DFT results

Crystal, Space group, Case, Functional, Result
tetragonal GaTiSc2, P4/mmm, on the lattice of Sc2HfGa, hybrid DFT (HSE06), density of states within about 0.2 eV of the Fermi level 0.756 states/eV per atom; mean Fermi velocity 3.842 10⁵ m/s
rhombohedral Cu5Pt3, R-3m, -, DFT (r2SCAN), mean distance to the nearest neighbour 2.622 Å; lattice constant a 5.362 Å; lattice constant c 12.70 Å; mean distance from the Cu site to its 12 nearest neighbours 2.651 Å
trigonal Hf2Se3Te, P3m1, -2.25% uniaxial strain along [1-100], HSE06+D3(BJ), volume 24.4 Å³/atom
cubic AlAgLaSr, F-43m, -, DFT (PBEsol), volume 27.7 Å³/atom
trigonal Al2PSb, P3m1, "+3% biaxial strain in the (0001) plane, other dimensions held", SCAN0, calculated band gap 1.61 eV
WPt2, Immm, at 12 GPa, PET-OMAD-S (machine-learned potential), lowest optical phonon at the zone centre (negative if imaginary) 118.0 cm⁻¹
trigonal MoRbSO6, P312, -, LDA+SOC, magnetic moment 0.01 μB/atom
monoclinic AlSi, P2_1/m, -, DFT (r2SCAN), "density of states within about 0.2 eV of the Fermi level 0.302 states/eV per atom; mean Fermi velocity 11.89 10⁵ m/s; Drude plasma energy (mean over directions) 9.136 eV; resistivity times mean free path, ρλ (mean over directions) 8.286 10⁻¹⁶ Ω m²"
hexagonal molybdenum dinitride, P-6m2, at 5 GPa, DFT (PBEsol), lowest optical phonon at the zone centre (negative if imaginary) 585.6 cm⁻¹; mean lattice thermal conductivity at 300 K 181.1 W/(m K); lattice thermal conductivity across the c axis at 300 K 166.2 W/(m K); lattice thermal conductivity along the c axis at 300 K 210.8 W/(m K); mean lattice thermal conductivity at 300 K with a single isotope of each element 255.8 W/(m K)
monoclinic AlAg2Co3, C2/m, -, PBEsol+DMFT, calculated band gap 0.00 eV
cubic Laves phase Ni2Zr, -, -, TM, calculated band gap 0.00 eV
cubic Al6CuRh, Fm-3m, -, DFT-LDA, lowest optical phonon at the zone centre (negative if imaginary) 76.05 cm⁻¹